DFT results

Within r²SCAN, an ordered alloy with zinc at a site fraction x = 1/8 on the gallium sublattice of gallium(III) arsenide (GaAs) (space group F$\bar{4}$3m, cubic) (neutral Ga7ZnAs8 cell of symmetry F-43m, in shear on (111) along [11-2], other stresses relaxed) is found to have a relative volume change at 1.4% shear strain of 0.0 %, a relative volume change at 3.5% shear strain of 0.0 %, a relative volume change at 7% shear strain of -0.1 %, a relative volume change at 10.5% shear strain of -0.2 %, a relative volume change at 14% shear strain of -0.4 % and a relative volume change at 17.5% shear strain of -0.6 %.

Within r2SCAN+rVV10 on rescaled r2SCAN geometries, He at an interstitial site (He$_\text{i}$) in nickel monosilicide (NiSi) (space group Pnma, orthorhombic) (most stable site, He next to 4 Si and 6 Ni, He taken from He gas) (remark: not checked against measurements) is found to have a solution energy without ZPE correction of 3.96 eV and a solution energy including r2SCAN zero-point energy of 4.09 eV.

O vacancy with added S near the amorphous Al$_2$O$_3$/amorphous In$_3$GaZn$_2$O$_8$ interface (0.4 Å into the amorphous Al2O3 from interface 1) was studied in TASK (remark: one site in one model; shallow levels aren't counted; the passivant doesn't stay bonded at the defect; its depth differs with its charge), where its lowest-formation-energy charge state with the Fermi level at the valence band edge of amorphous In$_3$GaZn$_2$O$_8$ equals 4 e and its stable defect charge for the Fermi level at the bottom of the conduction band of amorphous In$_3$GaZn$_2$O$_8$ equals 0.00 e.

Ru(Me-amd)2(CO)2 adsorbed on Ru(10-15) (Me-amd: N,N'-dimethylacetamidinate) was studied in rev-vdW-DF2 (remark: some starts fell apart, so it may be short-lived), where its maximum C-C bond length within the adsorbate equals 1.51 Å, its longest Ru-C bond length in the adsorbate equals 1.95 Å and its longest C-O bond length in the adsorbate equals 1.25 Å.